Simulation summary

P21/c monoclinic Hf0.5Zr0.5O2 with cation-site La (3.12%) and anion-site F (1.56%), zero external stress, random alloy modelled by one Zr16Hf15LaO63F SQS by LDA (remark: not checked against measurements) => intermediate edge length of the pseudocubic cell 5.177 angstrom